Computed values

crystal  symmetry  method  elastic constant C44 [GPa]  Poisson's ratio (Hill average)  longitudinal speed of sound in a polycrystal [km/s]  transverse speed of sound in a polycrystal [km/s]  elastic Debye temperature [K]
Li₃SbSSe₃  R3m, rhombohedral  SevenNet-0 (machine-learned potential)  5.70  0.228  2.125  1.262  131.1